{"formula": "tetragonal TaTi₂Ge", "sg": "P4/mmm", "xc": "r2SCAN", "mean Bader basin volume (Ti) [Å³]": 11.3, "mean Bader basin volume (Ta) [Å³]": 21.7, "mean Bader basin volume (Ge) [Å³]": 21.0}
{"formula": "triclinic SrCuS₂O₈", "sg": "P1̄", "xc": "r2SCAN", "net moment [μB/atom]": 0.00}
{"formula": "tetragonal Cr₅V₄Nb", "sg": "P4/mmm", "xc": "r2SCAN", "energy of formation [eV/atom]": 0.07}
{"formula": "orthorhombic SnAg₂Se₃", "sg": "Cmc2₁", "xc": "HSE06", "calculated least direct gap [eV]": 0.69, "calculated band gap with spin-orbit coupling [eV]": 0.61, "calculated least direct gap with spin-orbit coupling [eV]": 0.61, "experiment": "SnAg2Se3 (phase not stated): band gap 0.81 eV (293 K, photoelectric gap, photoconductivity)"}
{"formula": "orthorhombic ZnBiCa₂O₅", "sg": "Cmc2₁", "xc": "r2SCAN", "mean Bader charge (Ca) [e]": 1.58, "mean Bader charge (Bi) [e]": 2.06, "mean Bader charge (Zn) [e]": 1.27, "mean Bader charge (O) [e]": -1.30}
{"formula": "La3Ir2Ga3", "sg": "C2/m", "xc": "r2SCAN", "width of hyperbolic range [eV]": 0.00, "mean interband ε2 from 800 to 2500 nm": 35}
{"formula": "orthorhombic IrRhNb₁₄", "sg": "Cmmm", "xc": "r2SCAN", "field gradient Vzz (Rh) [×10²¹ V/m²]": 8.38, "field gradient's asymmetry (Rh)": 0.58}
{"formula": "monoclinic PdFeNa₂O₄", "sg": "P2/m", "xc": "HSE06", "sizes of the largest moments within atomic spheres (Fe) [μB]": 4.01, "sizes of the largest moments within atomic spheres (Pd) [μB]": 0.57, "sizes of the largest moments within atomic spheres (O) [μB]": 0.20}
{"formula": "orthorhombic strontium orthoplumbate", "sg": "Pbam", "xc": "r2SCAN", "elastic constant (C44) [GPa]": 56.2, "elastic constant (C55) [GPa]": 40.3, "elastic constant (C66) [GPa]": 53.6}
{"formula": "Na2CuCl4", "sg": "C2/m", "xc": "r2SCAN shifted to the HSE06 gap", "onset of direct absorption at 1 per μm [eV]": 3.16, "calculated onset above band gap [eV]": 0.15, "onset of direct absorption at 10 per μm [eV]": 4.27, "direct absorption at 589 nm [per μm]": 0.00, "efficiency of an ideal solar cell 0.5 μm thick by direct absorption [%]": 2.6}
{"formula": "tetragonal In₃Y₅", "sg": "I4/mcm", "xc": "r2SCAN", "net moment [μB/atom]": 0.14}
{"formula": "Ag3NbF8", "sg": "C222", "xc": "r2SCAN+rVV10", "volume [Å³/atom]": 18.6}